Within DFT-r2SCAN, LT-TiPtGe (absolute temperature 300 K) is found to have an ω at 50% κ_ph accumulation of 55 cm⁻¹ and an ω at 90% κ_ph accumulation of 121 cm⁻¹.
Within DFT-r2SCAN, monoclinic Ag1 F6 Mg1 Zn1 [C2/c] (absolute temperature 300 K) is found to have an ω at 50% κ_ph accumulation of 56 cm⁻¹ and an ω at 90% κ_ph accumulation of 154 cm⁻¹.
orthorhombic Co1 O8 Sb1 Sr4 [Cmmm] (absolute temperature 300 K) was studied in r2SCAN+U, where its ω at 50% κ_ph accumulation equals 103 cm⁻¹ and its ω at 90% κ_ph accumulation equals 345 cm⁻¹.
Within DFT-r2SCAN, tetragonal HZO (HfZrO4) [I41md] (absolute temperature 300 K) is found to have an ω at 50% κ_ph accumulation of 143 cm⁻¹ and an ω at 90% κ_ph accumulation of 488 cm⁻¹.